Simulation summary

The (11-20) surface plane of GaScN₂ (#156) (8.5 Å thick) was studied in PBE, where its surface energy γ equals 1.30 J/m^2.